Calculated properties

Crystal, System, Functional, Quadrupole coupling eQVzz/h of ²⁷Al [MHz], Field-gradient asymmetry η, Net spin on the atom (in its Voronoi cell) [electrons], Net s spin on the atom (in its PAW sphere) [electrons], Net p spin on the atom (in its PAW sphere) [electrons], Net d spin on the atom (in its PAW sphere) [electrons]
AlN, "N-Si pair (Nᵢ–Si_Al), charge +1, spin 1/2, about Cs symmetry, nucleus: Al with 5 N at 1.85 to 2.20 Å, 2.2 Å from the atom with the most spin, mean of 2 alike", HSE06 hybrid DFT, 12.3, 0.41, 0.018, 0.002, 0.002, 0.008